First-principles data

compound  space group  system  theory  remark  calculated band gap Eg [eV]  experiment
Ag2ZnI4  I-4  -  r²SCAN  -  2.53  -
Rh5Pt  P4/mmm  at the lattice parameters of Pd5Pt  MN12-L  -  0.00  -
CaZrPt2  P4/mmm  -  HSE  -  0.00  -
wurtzite GaN  P63mc  +2.4% uniaxial strain along [11-20]  evGW0@r²SCAN  doubtful: the result may have an error that comes from the set-up or the analysis  3.23  unstrained GaN (P63mc): band gap = 3.39 eV (bulk)
Cu2TeBr6  R-3  -  r²SCAN+D3(BJ)  -  1.43  -
CaClI  C2/m  at a pressure of 1 GPa  PBE0  -  6.19  -
AlCoCuNi  Pmmm  -  PBEsol+DMFT  -  0.00  -
InGa2BAsP3  Cm  -  vdW-DF2  -  0.32  -
SrNi2Si2  I4/mmm  biaxially strained by -3.6% in the (001) plane  r²SCAN  -  0.00  -
Cu2Pt  Cmcm  -  HSE  -  0.00  -
K2MgZn2Se4  C2/m  -  HSE  -  2.90  -
K2CoF2Br2  C2/m  (001) in-plane biaxial strain of +2%, no out-of-plane cell relaxation  HSE  doubtful: two programs disagree under PBEsol  4.69  -
GaAl4N2P3  I-4m2  -  HSE  -  0.57  -
MgLa2ZrO6  R-3  -  LDA (VWN)  -  4.19  -
Ti3MoCu2  P4/mmm  -  HSE  -  0.00  -
TiAg2  Cmcm  -  HSE  not the ground state  0.00  -
ZrAgGa  F-43m  -  HSE  -  0.26  -
B3As2Sb  P3m1  biaxially strained by -2.25% in the (10-10) plane  evGW0@r²SCAN  -  1.07  -
TiNiCuAl  F-43m  biaxially strained by -0.5% in the (001) plane  HSE  -  0.00  -
rocksalt CaO  Fm-3m  -  HSE  -  5.32  band gap = 6.9 eV (rocksalt)
Ag3TiF7  R3m  +2% strain applied along the [11-20] axis  HSE12s  -  3.80  -
ZrTiN  Cmmm  -  HISS  -  0.00  -
K3Ag3P2  R-3m  -  DD-r²SCANH+SOC  -  2.12  -
Sr2Ag2Al  Immm  -  TM  -  0.00  -